GGA-PBEsol gives the (10-11) surface of Ta5Ni8 (R-3m) (8.1 Å film) a DOS near E<sub>F</sub> (about ±0.2 eV) of 1.061 states/eV per atom.